Simulation summary

Ti2NbRu3, film, in (110) orientation,, approx. thickness: 9 Å, orientation: {110} (parent cubic basis), substitution: Al for outermost Ru
functional: GGA-PBEsol
average DOS within approximately ±0.2 eV of the Fermi level: 0.604 states/eV per atom

SrMgPdAg (R3m), Pt incorporated on the Pd sublattice, 1/8 substitution
functional: DFT-LDA
average DOS within approximately ±0.4 eV of the Fermi level: 0.381 states/eV per atom